Calculated properties

| formula | space group | method | ε′(633 nm) | absorptive part ε2 of the complex permittivity for 633 nm light |
|---|---|---|---|---|
| YHf4Rh5 | P4/mmm | r²SCAN | -1.4 | 11 |
| La2MgAg3Sn4 | P-4m2 | r²SCAN | 0.52 | 21 |
| monoclinic SiSnSr | C2/m, monoclinic | r²SCAN | 21 | 18 |
| triclinic Rh5RuTa4 | P-1, triclinic | r²SCAN | 8.7 | 31 |
| HgBiSb | I4mm | r2SCAN+rVV10 | -17 | 25 |
| orthorhombic Cu2GaSe3 | Imm2, orthorhombic | r²SCAN | 4.0 | 0.67 |
| hexagonal CuDyPb | P6_3/mmc, hexagonal | r²SCAN | -4.2 | 17 |
| monoclinic Ag2Ba2Pd | C2/m, monoclinic | r²SCAN | -1.4 | 11 |
| La2RhPt3Sb4 | P-4m2 | r²SCAN | 1.6 | 17 |
| monoclinic Cu2P4Sr3 | C2/m, monoclinic | r²SCAN | 7.1 | 9.5 |
| orthorhombic IrTa2Ti | Ama2, orthorhombic | r²SCAN | -0.12 | 40 |
| tetragonal Ag3NiSc4 | P4/mmm, tetragonal | r²SCAN | -1.7 | 6.7 |